Task: estimate the HSE06 result for a Si dangling bond (backed by three N) near the interface of SiO2 on Si3N4 (model 2) (depth in a-Si3N4 = 2.3 Å, relative to interface 1) (remark: one site in one model; this method missed its lab check; includes rebonding).
Answer: vertical level above valence band of amorphous Si3N4 (charge +1 to 0) 3.54 eV, relaxation energy after the vertical transition (charge +1 to 0) 2.15 eV, vertical level above valence band of amorphous Si3N4 (charge 0 to +1) -0.23 eV, relaxation energy after the vertical transition (charge 0 to +1) 1.62 eV and mass-weighted displacement ΔQ between the charge states (+1/0) 3.9 amu^½ Å